Simulation summary

| Formula | Space group | System | observed | Theory | Remark | Result |
|---|---|---|---|---|---|---|
| CaAg2SeTe | P3m1, trigonal | - | - | PET-OMAD-S (machine-learned potential) | - | lowest optical phonon at the zone centre (negative if imaginary) 52.97 cm⁻¹ |
| ordered Hf0.75Ti0.25C | Cmmm, orthorhombic | - | - | DFT-PBEsol | - | resistivity at 300 K 15.0 μΩ cm |
| BaTiSe3 | P4mm, tetragonal | - | - | r2SCAN+D3(BJ) | - | density of states within about 0.2 eV of the Fermi level 0.144 states/eV per atom |
| wurtzite MgSe | P63mc, hexagonal | (10-10) in-plane biaxial strain of +2.4% | - | DFT (LDA) | - | volume 26.4 Å³ per atom |
| TiS2 | P63mc, hexagonal | (0001) in-plane biaxial strain of +0.8% | unstrained TiS2 (C6, P-3m1): optical gap 0.7 eV (298 K, Ti1+xS2, x near 0) | LDA (VWN) | - | theoretical band gap 0.00 eV |
| Sr2GeSe4 | Ama2, orthorhombic | (001) in-plane biaxial strain of -1.5% | - | DFT-r2SCAN | - | static dielectric constant 11.0 |
| FePdPt2 | P4/mmm | - | - | PET-OMat-S (machine-learned potential) | without LO-TO splitting | highest zone-center phonon frequency 205 cm⁻¹ |
| BeCd3STe3 | R3m, rhombohedral | - | - | PET-OMat-S (machine-learned potential) | - | volume 30.1 Å³ per atom |
| ordered CdSe0.25S0.5Te0.25 | Cm, monoclinic | - | - | DFT-HSE06 | - | mean distance from Cd to its 4 nearest neighbours 2.654 Å |
| full-Heusler Co2MnGa | - | (111) in-plane biaxial strain of -2% | - | PET-OMat-S (machine-learned potential) | - | volume 11.2 Å³ per atom |
| NiAg3 | C2/m, monoclinic | - | - | DFT-r2SCAN | - | volume 15.6 Å³ per atom |
| Li3PSe3S | Cm, monoclinic | - | - | DFT-PBEsol | - | mean electron effective mass 1.20 electron masses |
| SnGeSi4 | Imm2 | at 1 GPa | - | DFT-HSE06 | - | theoretical smallest direct gap 0.875 eV |
| TaSbO5 | P4/nmm | - | - | DFT-PBEsol | - | formation energy -1.97 eV per atom |
| fergusonite LuNbO4 | C2/c | -1% biaxial strain in the (001) plane | - | HSE06+BSE | doubtful | binding energy of the lowest direct exciton 0.837 eV; energy of the lowest bright exciton 4.907 eV; refractive index at 589 nm with excitons 2.253 |
| MgTiGa2 | P4/mmm | - | - | MS2 | - | formation energy -0.35 eV per atom |